Simulation summary

α-silicon nitride (P31c), Al incorporated on the Si sublattice (Al_{Si}) (site 2 of 2), substitution level 1/12 | PBEsol (remark: doubtful) | total spin magnetic moment of the cell 0.467 μB | highest spin magnetic moment among all atomic sites 0.059 μB
hexagonal magnesium boron nitride, Si incorporated on the B sublattice (Si_{B}), substitution level 1/8 | LDA (remark: doubtful: the moment doesn't fit the electron count, so bands are partly filled on this k-mesh) | computed largest gap near E_F 0.520 eV | computed gap between the highest occupied and lowest unoccupied levels 0.000 eV
In3P2Sb (Imm2), (100) slab, film thickness 8.6 Å | PBEsol | computed minimum direct energy gap 1.136 eV
CoFe2O4 (cobalt ferrite) (Fd-3m) | PBE (remark: doubtful) | N(E) within ~0.4 eV of E_F 0.750 states/eV per atom | electron spin polarization in an energy window around E_F -94.76 %
GeNi4Si3 (R3) | revTPSS | N(E) within ~0.4 eV of E_F 0.381 states/eV per atom
Mg3Cu3As4 (P-43m) | LDA | N(E) within ~0.4 eV of E_F 0.456 states/eV per atom
Cs2SnF6 (cesium hexafluorostannate) (P-3m1), (11-20) slab, film thickness 12.6 Å | PBEsol | ionization energy 7.94 eV
LiNiSSe (P3m1), (11-20) slab, film thickness 3.5 Å | PBE+rVV10L | E_vac − E_F 5.36 eV